Simulation summary

Within r2SCAN+U+rVV10, BiNi3O6 (space group Pc) is found to have a volume of 10.4 Å³ per atom. Within HSE06, lead scandium osmium oxide (Pb2ScOsO6) (space group C2/m, No. 12) is found to have a volume of 12.9 Å³ per atom.